First-principles data

Calculations on a (10-10) slab of Mo<sub>2</sub>CoNi<sub>2</sub>Si<sub>4</sub> (molybdenum cobalt nickel silicide) (No. 164) (13.0 Å film) with DFT-r2SCAN yield an average nearest-neighbour interatomic distance of 2.302 angstrom, a film thickness measured between the outermost atomic centers of 12.01 angstrom and a minimum interatomic distance of 2.202 angstrom.